{"formula": "triclinic C12H12Cl2N2O4S", "sg": "P-1", "xc": "r2SCAN with spin–orbit coupling", "r2SCAN+SOC band gap [eV]": 3.65}
{"formula": "monoclinic KNa2Tl3F6", "sg": "C2/m", "xc": "r2SCAN", "F 2p orbital occupancy per atom": 5.7, "occupied F 2p band center relative to the valence band maximum [eV]": -2.29}
{"formula": "trigonal Mg3NbCo8", "sg": "P3m1", "xc": "r2SCAN", "magnetic moment [μ_B/atom]": 1.01}
{"formula": "cubic ScNiRhZn", "sg": "F-43m", "xc": "r2SCAN", "dNN(Ni–Zn) [Å]": 2.64, "dNN(Sc–Ni) [Å]": 2.64, "dNN(Sc–Rh) [Å]": 2.64}
{"formula": "tetragonal Na2YAcF8", "sg": "I-4m2", "xc": "r2SCAN", "average volume per atom [Å^3/atom]": 14.6}
{"formula": "trigonal LaPdAuSn", "sg": "P-3m1", "xc": "r2SCAN", "unscreened plasma frequency [eV]": 4.35, "RMS Fermi velocity [×10⁵ m/s]": 5.00, "ρλ [×10⁻¹⁶ Ω m²]": 14.5, "minimum plasma energy ħω_p [eV]": 3.10, "maximum plasma frequency [eV]": 4.86, "ρ × λ (best axis) [×10⁻¹⁶ Ω m²]": 12.3}
{"formula": "tetragonal Pd3Se2S", "sg": "P42/mbc", "xc": "r2SCAN", "in-plane (ab) hole effective mass [m_0]": 4.1, "effective hole mass along the crystallographic c axis [m_0]": 2.5}
{"formula": "cubic RbCdF3", "xc": "r2SCAN with spin–orbit coupling", "energy separation of the spin-split valence bands [meV]": 0.00, "k-linear spin-splitting coefficient of the valence band [eV Å]": 0.00, "SOC-induced conduction-band spin splitting [meV]": 0.00, "spin-splitting coefficient αCB [eV Å]": 0.00}
{"formula": "orthorhombic BaAl2Se4", "sg": "Cccm", "xc": "r2SCAN+rVV10", "B/G ratio": 1.71, "P-wave velocity VP [km/s]": 3.75, "transverse acoustic velocity [km/s]": 2.15, "mean sound speed [km/s]": 2.39, "Debye temperature [K]": 233, "minimum lattice thermal conductivity κ_min [W/m·K]": 0.48}
{"formula": "rhombohedral BaTa2O3(AsO4)2", "sg": "R-3m", "xc": "r2SCAN with spin–orbit coupling", "energy separation of the spin-split valence bands [meV]": 0.00, "k-linear spin-splitting coefficient of the valence band [eV Å]": 0.00, "SOC-induced conduction-band spin splitting [meV]": 0.00, "spin-splitting coefficient αCB [eV Å]": 0.00}
{"formula": "triclinic ordered CaZr0.5Ti0.5SiO5", "sg": "P-1", "xc": "r2SCAN", "ΔHf [eV/atom]": -3.38}
{"formula": "tetragonal La2Ir3PdSn4", "sg": "P-4m2", "xc": "r2SCAN", "Im ε_inter at ħω = 3 eV": 9.2, "Im ε_inter at ħω = 5 eV": 7.4}
{"formula": "orthorhombic CsSr2TaO5", "sg": "Immm", "xc": "r2SCAN", "hole eff. mass (b direction) [m_0]": 4.1, "effective hole mass parallel to a [m_0]": 5.8, "effective hole mass along the crystallographic c axis [m_0]": 8.8}
{"formula": "monoclinic CsYGeS3", "sg": "P21/m", "xc": "r2SCAN with spin–orbit coupling", "r2SCAN+SOC band gap [eV]": 1.38}
{"formula": "tetragonal Sn4SbSe3", "sg": "I4/mmm", "xc": "r2SCAN+rVV10", "average Sn Bader charge [e]": 0.78, "average Sb Bader charge [e]": -0.43, "average Se Bader charge [e]": -0.90}
{"formula": "rhombohedral BiGa3(BO3)4", "sg": "R32", "xc": "r2SCAN shifted to the HSE06 gap with spin–orbit coupling", "photon energy at which the direct absorption coefficient reaches 1 μm⁻¹ [eV]": 4.38, "calculated optical absorption onset relative to Eg [eV]": 0.00, "photon energy at which the direct absorption coefficient reaches 10 μm⁻¹ [eV]": 4.53, "coefficient of direct absorption for 589 nm light [per μm]": 0.00, "ideal PCE at 0.5 μm absorber thickness (direct transitions only) [%]": 0.0}
{"formula": "monoclinic BaZn2", "sg": "C2/c", "xc": "r2SCAN", "Vzz at the Ba nucleus [×10²¹ V/m²]": 3.63, "ηQ(Ba)": 0.13, "magnitude of CQ(Ba) [MHz]": 20.7, "highest pure quadrupole resonance frequency of barium [MHz]": 10.4, "Vzz at the Zn nucleus [×10²¹ V/m²]": -2.38, "ηQ(Zn)": 0.66}
{"formula": "triclinic C24H34Cl4N2O4Ti", "sg": "P-1", "xc": "r2SCAN+rVV10", "N 2p orbital occupancy per atom": 3.5, "occupied N 2p band center relative to the valence band maximum [eV]": -6.45, "H 1s orbital occupancy per atom": 0.7, "occupied H 1s band center relative to the valence band maximum [eV]": -5.34, "Ti 3d orbital occupancy per atom": 2.1, "occupied Ti 3d band center relative to the valence band maximum [eV]": -3.10}
{"formula": "rhombohedral Pb4Sn3WO13", "sg": "R3m", "xc": "r2SCAN", "Vzz at the Sn nucleus [×10²¹ V/m²]": 10.6, "ηQ(Sn)": 0.16, "Vzz at the W nucleus [×10²¹ V/m²]": 3.70, "ηQ(W)": 0.00}
{"formula": "monoclinic MnNbSe4", "sg": "C2/m", "xc": "r2SCAN+rVV10", "C44 [GPa]": 25.0, "C55 [GPa]": 19.2, "C66 [GPa]": 21.9, "C15 [GPa]": -4.5, "C25 [GPa]": -6.2, "C35 [GPa]": -15.2}
{"formula": "orthorhombic Ti5Ir6Cu", "sg": "Immm", "xc": "r2SCAN", "electronic density of states N(EF) with SO coupling [per eV per atom]": 0.57, "cohesive energy including spin-orbit coupling [eV/atom]": 6.29}
{"formula": "orthorhombic Ca2GeS4", "sg": "Ama2", "xc": "r2SCAN", "bulk modulus B0 [GPa]": 40}
{"formula": "Sc8NSe3S3", "sg": "R-3m", "xc": "r2SCAN", "Sc-3d N(EF) per eV per Sc atom": 0.64, "N-2p N(EF) per eV per N atom": 0.014, "Se-4p N(EF) per eV per Se atom": 0.044, "S-3p N(EF) per eV per S atom": 0.042}
{"formula": "La3GaP", "sg": "C2/m", "xc": "r2SCAN+rVV10", "average volume per atom [Å^3/atom]": 30.9}